Formula & Symmetry & Case & Functional & Remark & E_f [eV] \\
\hline
Pb5SnS6 & C2/m & neutral Sn interstitial, 36-atom cell, from the pure elements & r2SCAN+rVV10+SOC & doubtful: it includes the strain energy of another functional's geometry & 2.11 \\